| Compound | Symmetry | Case | Functional | Result |
|---|---|---|---|---|
| rhombohedral ordered Ga0.2Al0.8N | No. 160 | at 4 GPa | hybrid DFT (HSE06) | computed band gap 4.1 eV |
| hexagonal LiAgSe | No. 194 | - | BEEF-vdW | enthalpy of formation -0.5 eV/atom |